PBEsol on HSE06 geometries predicts that Si-site Zr next to Si-site Zr in quartz (SiO₂) (space group P3₂21) (charge -1, spin 1/2, about C1 symmetry, nucleus: Zr with 4 O at 1.93 to 1.97 Å, part of the defect, 3.06 Å from the atom with the most spin) (remark: hardly checked against measurements for such a metal; a lower, rearranged state exists; the orbital term is left out, and may be large; the isotropic part lacks core polarization) has an axial ⁹¹Zr hyperfine coupling b (A∥ = a + 2b) of -14.8 MHz.
DD-PBE0 on HSE06 geometries gives Si-site P in O4 Si1 Zr1 (space group I4₁/amd) (charge -2, spin 1/2, about C1 symmetry, nucleus: Zr with 8 O at 2.10 to 2.34 Å, 3.1 Å from the atom with the most spin) (remark: this charge is never the stable one; the isotropic part lacks core polarization) an axial ⁹¹Zr hyperfine coupling b (A∥ = a + 2b) of -1.20 MHz.
DD-PBE0 on HSE06 geometries predicts that O-site F next to Hf-site Sc in Hf1 O4 Zr1 (space group Pc) (polar orthorhombic phase, Hf and Zr in alternate (001) planes, charge -1, spin 1/2, on the O site with 2 Hf and 1 Zr at a mean 2.11 Å, about C1 symmetry, nucleus: Zr with 7 O at 2.06 to 2.26 Å, 3.52 Å from the atom with the most spin) (remark: hardly checked against measurements for such a metal; the orbital term is left out, and may be large; the isotropic part lacks core polarization) has an axial ⁹¹Zr hyperfine coupling b (A∥ = a + 2b) of 1.16 MHz.
DD-PBE0 on HSE06 geometries predicts that Zr-site Ga next to the O vacancy in monoclinic ZrO₂ (space group P2₁/c) (charge +2, spin 1/2, on the O site with 3 Zr at a mean 2.09 Å, about C1 symmetry, nucleus: Zr with 7 O at 2.03 to 2.68 Å, 2.68 Å from the atom with the most spin) (remark: the isotropic part lacks core polarization) has an axial ⁹¹Zr hyperfine coupling b (A∥ = a + 2b) of 0.18 MHz.
DD-PBE0 on HSE06 geometries predicts that Zr on Hf's site next to interstitial O in HfO2 (space group Pca21) (charge +1, spin 1/2, about C1 symmetry, nucleus: Zr with 8 O at 2.05 to 2.30 Å, part of the defect, 2.2 Å from the atom with the most spin) (remark: this charge is never the stable one; the electron may be partly the host's own; the isotropic part lacks core polarization) has an axial ⁹¹Zr hyperfine coupling b (A∥ = a + 2b) of 0.36 MHz.